Computed values

Ti4MoCo in Cmmm, (130) surface
functional: r2SCAN
E_vac − EF: 3.31 eV

L10 TiGa in P4/mmm, (110) face
functional: r2SCAN
E_vac − EF: 4.09 eV